HISS run on Ge on Ga's site with added H near the interface of SiO2 on the polar faces of GaN, 3.2 Å into the GaN from its (0001) gallium-face interface with SiO2 (interface 1) (remark: one site in one model; shallow levels aren't counted) finished: stable charge with the Fermi level at the VBM of GaN = 2 e, stable charge with the Fermi level at the CBM of GaN = 0.00 e
DFT-r2SCAN run on Si on Ga's site with added H near the interface of Si3N4 on the polar faces of GaN, 0.8 Å into the GaN from its (0001) gallium-face interface with Si3N4 (interface 1) (remark: one site in one model; shallow levels aren't counted; its depth differs with its charge) finished: stable charge with the Fermi level at the VBM of GaN = 2 e, stable charge with the Fermi level at the CBM of GaN = 0.00 e